DFT results

Formula & Symmetry & Case & observed & Theory & Remark & Result \\
\hline
TaSnS$_4$ & P2/m & neutral vacancy on the S sublattice (VS) (next to 2 Sn and 1 Ta), periodic cell with 24 atoms & - & r2SCAN & - & DOS near E$_F$ (about ±0.4 eV) 0.257 states/eV per atom \\
Ga$_2$PAs & P3m1 & S at the P position (SP), sublattice concentration 1/9 & - & PBE & doubtful & substitutional energy 0.29 eV \\
Cu2O & Pn-3m & (111) surface, 10.0 Å film & Cu2O (cuprite, Pn-3m): electron affinity 3.1 eV (300 K, approximate value) & PBE & - & conduction band minimum below the vacuum level 4.30 eV \\
AlWMo & I4mm & - & - & r2SCAN & - & V/N 15.5 Å³/atom \\
As2Se3 & C2/m & sheet, 3 layers & - & PET-OMAD-S+D3(BJ) (machine-learned potential) & - & cleavage energy E$_{cl}$ 0.84 J m-2 \\
AlB2-type niobium diboride & - & (10$\bar{1}$1) surface plane, thickness t = 12.5 Å & NbB2 (P6/mmm): work function 4.03 eV (extrapolated to 0 K from linear high-temperature dependence) & PBEsol & - & work function φ 4.44 eV \\
NaBiSSe & Pmn2$_1$ & (1 0 0) surface plane, thickness t = 8.4 Å & - & PBE & - & theoretical bandgap 0.63 eV \\
NbSnS$_4$ & P2/m & 2D sheet, 1L nanosheet & - & PBE+D3(BJ) & - & DOS near E$_F$ (about ±0.2 eV) 0.464 states/eV per atom \\
Ga$_3$AlN$_4$ & P3m1 & (11$\bar{2}$0) surface plane, thickness t = 8.0 Å & - & MACE-MPA-0 (machine-learned potential) & - & E$_{surf}$ 1.69 J m-2 \\
C & - & sheet & - & WC & - & work function φ 4.30 eV \\
SnGeO$_4$ & Pmn2$_1$ & (1 0 0) surface plane, thickness t = 4.6 Å & - & PBE & - & ionization energy 6.60 eV \\
BiSb3Se4Te2 & Pm & sheet, 1 layer & - & PBE+D3(BJ) & - & ionization energy 5.53 eV \\
LiIr & P-6m2 & (11-20) surface, 6.6 Å film & - & LDA & - & work function φ 3.59 eV \\
TiSiO4 & Cmmm & (100) surface, 9.4 Å film & - & BLYP & - & ionization energy 7.19 eV \\
chromium(III) tantalate (CrTaO$_4$) & Pmn2$_1$ & (1 0 0) surface plane, thickness t = 9.1 Å & - & r2SCAN+rVV10 & doubtful: it includes the strain energy of another functional's geometry & E$_{surf}$ 1.66 J m-2 \\
MgBe2As2 & P-3m1 & - & - & PET-OMAD-S (machine-learned potential) & - & V/N 15.7 Å³/atom \\
NaSbTe$_2$ & R$\bar{3}$m & neutral antisite Te on the Na sublattice (TeNa), periodic cell with 28 atoms & - & r2SCAN & - & average outward relaxation of the first-neighbor shell around the defect -0.042 angstrom; displacement d$_{max}$ of the most displaced host atom 0.098 angstrom \\
CdNiCl$_4$ & C2/m & 2D sheet, 1L nanosheet & - & PBE+U & - & maximum local spin moment 1.709 μB \\
rutile VO2 & P42/mnm & (001) surface, 7.0 Å film & - & PBEsol & - & DOS near E$_F$ (about ±0.2 eV) 0.472 states/eV per atom; spin polarization around the Fermi energy 81.21 %; maximum local spin moment 0.916 μB \\
GeSiO$_4$ & Cmmm & Cl at the O position (ClO) (next to 1 Ge and 2 Si), sublattice concentration 1/16 & - & SevenNet-0+D3(BJ) (machine-learned potential) & - & substitutional energy 4.93 eV \\
SiGeC$_2$ & P$\bar{4}$m2 & (1 0 0) surface plane, 7.9 Å layer with hydrogen surface passivation & - & PET-OMAD-S (machine-learned potential) & - & excess energy per unit surface area vs. the bulk and free H$_2$ molecules -0.234 J m-2 \\
W$_2$Ta & P$\bar{3}$m1 & (10$\bar{1}$0) surface plane, thickness t = 3.9 Å & - & r2SCAN & - & DOS near E$_F$ (about ±0.2 eV) 1.087 states/eV per atom \\
niobium trialuminide (NbAl$_3$) & - & (100)-oriented film, around 8 angstroms thick, outermost aluminum swapped out for nickel & - & PBEsol & - & work function φ 4.44 eV \\
ZrSiC2 & R3m & neutral C-on-Zr antisite, under +3.6% of biaxial strain in the (0001) plane (on the ordered crystal's own axes), 28-atom cell & - & HSE06@PBE & doubtful & theoretical width of the largest electronic gap close to E$_F$ 0.884 eV \\
CsRbPdBiAs & Amm2 & - & - & PBE & - & V/N 37.6 Å³/atom \\
PdNiTe$_2$Se$_2$ & P2/m & Pb at the Pd position (PbPd), sublattice concentration 1/4 & - & PBEsol & - & lattice constant c 6.753 angstrom \\
wurtzite AlAs & P63mc & (11-20) surface, 10.0 Å film & AlAs (F-43m): ionisation energy 6 eV & HSE06 & - & ionization energy 5.92 eV \\
monoclinic KH$_2$N & P2$_1$/m & - & - & PBEsol & - & effective mass of electrons 0.44 m_e \\
Sr$_2$ZrHfO$_6$ & I4/m & - & - & SevenNet-0 (machine-learned potential) & - & V/N 14.2 Å³/atom \\
AlGaN$_2$ & P$\bar{4}$m2 & (1 0 0) surface plane, thickness t = 7.9 Å & - & r2SCAN & - & E$_{surf}$ 2.27 J m-2 \\
SnGe2SiO8 & P2 & neutral Ge vacancy (site 2 of 2), 24-atom cell & - & PBEsol & - & net spin magnetisation per cell 4.001 μB; maximum local spin moment 0.456 μB \\
boron nitride (BN) & - & Ge at the N position (GeN) in a sheet, sublattice concentration 1/16 & - & r2SCAN & - & conduction band minimum below the vacuum level 4.36 eV \\